First-principles data

Formula; Symmetry; System; Method; Remark; Result; lab value
monoclinic MgSnP2O8; #12; -; PBEsol; -; formation energy -2.32 eV/atom; -
tetragonal CsRbRuCl4Br2; #119; -; HSEsol; -; magnetization M 0.22 μB/atom; -
HfW2N; P4/nmm; -; HSE12s+SOC; -; calculated band gap 0.00 eV; -
trigonal Mg4Cd2STe5; #156; -; TM; -; density of states within about 0.4 eV of the Fermi energy 0.124 states/eV per atom; -
tetragonal Fe5CoRh2; #123; -; HSE06; -; calculated band gap 0.00 eV; -
monoclinic CoI3; #12; +1.6% uniaxial deformation along [010]; r²SCAN+rVV10; doubtful; electron effective mass 1.21 mₑ; -
tetragonal Cs2HfF4I2; #139; -; r2SCAN; -; calculated min. direct gap 5.226 eV; -
triclinic MnFeAu4Pd3; #2; P-1-ordered, unlike-pair fraction 100%; PBEsol; -; V/N 15.3 A^3/atom; -
orthorhombic molybdenum(VI) oxide; #63; +1% uniaxial deformation along [100]; HSE06; -; calculated band gap 1.10 eV; unstrained MoO3 (Pnma): band gap = 2.9 eV (crystalline)
trigonal FePtSe; #164; -; HSE06+D3(BJ); -; magnetization M 1.10 μB/atom; -
tetragonal Zr4Ti4CdAg3; #107; -; PBEsol; -; density of states within about 0.4 eV of the Fermi energy 0.918 states/eV per atom; -
trigonal AuAgIn2; #156; -; r²SCAN+rVV10; doubtful: it includes the strain energy of another functional's geometry; formation energy 0.01 eV/atom; -
tetragonal CuAl3As2Se2; #115; -; PBEsol; -; θD from elastic constants 331.8 K; -
monoclinic C4H14F2CoN2O6; #14; -; HSE06; -; V/N 8.8 A^3/atom; -
rhombohedral InSc2Al4N7; #160; -; PET-MAD-S 1.6 (machine-learned potential); -; formation energy -1.39 eV/atom; -
LiLa2AuO2Se2; P-4m2; -; HSE06; -; calculated band gap 2.16 eV; -